Calculated properties

potassium silver oxide (KAgO₂) [Pmmm, No. 47], -1% biaxial strain in the (001) plane | HSE06 | distance from O to its farthest first-shell neighbor: 1.989 angstrom | strain perpendicular to the (001) plane: 0.497 %
RhCuAl₄ intermetallic [C2/m, No. 12] | HSE06 | average DOS within approximately ±0.2 eV of the Fermi level: 0.221 states/eV per atom
C₂H₇N₃Se₂ [P-1, No. 2] | HSE06+D3(BJ) | calculated energy gap: 1.9 eV
MnFe3Si4 [R3], -0.8% biaxial strain in the (0001) plane | PBEsol (remark: doubtful: the smearing may have much effect on the result) | net spin moment: 0.1 μ_B/atom
MoSnSe₃Te [Pm, No. 6] | r²SCAN+rVV10 | average DOS within approximately ±0.2 eV of the Fermi level: 0.524 states/eV per atom
D019 Ti3In [P63/mmc] | MS1 | volume: 18 Å3/atom
Sc₂Pt₉Ga intermetallic [P4/mmm, No. 123] | PBEsol | calculated energy gap: 0.0 eV
Hf₂PtNi intermetallic [P2₁/m, No. 11] | r2SCAN | length of lattice vector a: 5.305 angstrom | cell length b: 4.157 angstrom | lattice constant c: 6.594 angstrom | crystal density: 14.67 g cm⁻³ | mean nearest-neighbor separation: 2.692 angstrom | conventional unit-cell parameter β: 108.0 deg
MnFe3 [Pmma], +3% uniaxial strain along [100] | PBEsol | net spin moment: 1.8 μ_B/atom
hexagonal close-packed Lu, -0.75% uniaxial strain along [11-20] | PBEsol (remark: without LO-TO splitting) | highest optical phonon frequency at Γ: 126 1/cm
Ce₃Co₂Zn₂ intermetallic [C2/m, No. 12], on the lattice of La3Co2Zn2 | PBEsol | mean nearest-neighbor separation: 2.578 angstrom | avg. 1NN shell distance (Ce site): 3.058 angstrom
Rh₄Pd₅ intermetallic [I4/mmm, No. 139] | r2SCAN | crystal density: 12.07 g cm⁻³ | mean nearest-neighbor separation: 2.715 angstrom | length of lattice vector a: 8.205 angstrom | lattice constant c: 3.856 angstrom | mean distance d_avg of the 12 nearest atoms from the Pd site: 2.735 angstrom